| Crystal | Space group | System | measured | Functional | Remark | Surface energy [J/m2] |
|---|---|---|---|---|---|---|
| Ti2Ag | I4/mmm | (001) surface, 11.8 Å film | - | LDA (VWN) | doubtful: it includes the strain energy of another functional's geometry | 3.06 |
| cubic BAs | F-43m | (110) surface, 15.3 Å film | - | DFT (LDA) | - | 1.88 |
| ScAl2N3 | P-3m1 | (0001) surface, 12.7 Å film | - | DFT (PBE) | - | 0.74 |
| (0001)-oriented alpha-quartz SiO2 surface | P3221, #154 | 9.1 Å slab | SiO2 (quartz, P3121): mean surface energy = 0.78 J/m² (powder) | DFT (PBEsol) | - | 2.40 |
| (100)-oriented SiHfO4 surface | P4/nbm, #125 | 7.5 Å slab | - | revPBE | doubtful: it includes the strain energy of another functional's geometry | 0.51 |
| (0001)-oriented intermetallic Pt2Ga3 surface | P-3m1, #164 | 20.9 Å slab | - | WC | doubtful: it includes the strain energy of another functional's geometry | 1.16 |
| (110)-oriented chalcopyrite SnZnSb2 surface | - | 8.9 Å slab | - | DFT (PBEsol) | - | 0.54 |
| (10-10)-oriented intermetallic Sc2In surface | P63/mmc, #194 | 4.3 Å slab | - | PET-MAD-S 1.6 (machine-learned potential) | - | 1.39 |
| GeSiC | P3m1 | (11-20) surface, 6.7 Å film | - | PET-OMAD-S (machine-learned potential) | - | 1.06 |
| (001)-oriented Li4PH surface | I41/a, #88 | 6.0 Å slab | - | DFT (PBEsol) | - | 0.73 |
| NaBaBi | P-62m | (10-10) surface, 22.3 Å film | - | RPBE | doubtful: it includes the strain energy of another functional's geometry | 0.43 |
| strontium aluminum tin hydride SrAlSnH | P3m1, #156 | (11-20) facet, 8.9 Å slab | - | PET-OMat-S (machine-learned potential) | - | 0.69 |
| (001)-oriented Cd2P3Cl surface | C2/c, #15 | 15.1 Å slab | - | DFT (PBEsol) | doubtful: it includes the strain energy of another functional's geometry | 0.88 |
| (11-20)-oriented In2NAs surface | P3m1, #156 | 7.7 Å slab | - | DFT (PBEsol) | - | 0.28 |
| (11-20)-oriented intermetallic AuNiPdSn surface | P3m1, #156 | 8.0 Å slab | - | DFT (r2SCAN) | doubtful: it includes the strain energy of another functional's geometry | 1.10 |
| (110)-oriented GeSe2 surface | I-42d, #122 | 8.5 Å slab | - | DFT (LDA) | doubtful: it includes the strain energy of another functional's geometry | 0.62 |
| (100)-oriented TiSiO4 surface | Pmn21, #31 | 7.1 Å slab | - | SevenNet-l3i5 (machine-learned potential) | - | 1.59 |
| sodium antimonide NaSb | P21/c, #14 | (001) facet, 16.7 Å slab | - | PET-MAD-S 1.6+D3(BJ) (machine-learned potential) | - | 0.39 |
| (110)-oriented L10 GaMn surface | P4/mmm, #123 | 11.5 Å slab | - | PET-OMat-S (machine-learned potential) | - | 1.29 |
| InN | F-43m | (110) surface, 12.5 Å film | - | TPSS | doubtful: it includes the strain energy of another functional's geometry | 1.35 |
| lithium calcium magnesium silicide Li4CaMgSi2 | R3m, #160 | (11-20) facet, 9.0 Å slab | - | PET-OMat-S (machine-learned potential) | - | 0.69 |
| (010)-oriented BiCdO2Br surface | P21/m, #11 | 8.4 Å slab | - | DFT (PBE) | doubtful: it includes the strain energy of another functional's geometry | 0.51 |
| ZrO2 | P42/nmc | (100) surface, 16.3 Å film | ZrO2 (tetragonal, P42/nmc): mean surface energy = 0.9 J/m² (nanostructure, surface enthalpy, nanocrystalline samples, area from XRD crystallite size, oxide melt solution calorimetry) | DFT (r2SCAN) | - | 1.44 |
| TiNbC2 | P4/mmm | (110) surface, 6.6 Å film | - | DFT (PBE) | doubtful: it includes the strain energy of another functional's geometry | 1.45 |